Co3Fe2F15 (P-1)
functional: r2SCAN+U
density: 3.31 g/cm³
energy above competing phases: 22 meV/atom

silver indium disulfide (No. 33)
functional: GGA-PBE
density: 4.71 g/cm³
energy above competing phases: -47 meV/atom
cohesive energy: 3.18 eV/atom
measured: AgInS2 (chalcopyrite, I-42d): density = 4.97 g/cm³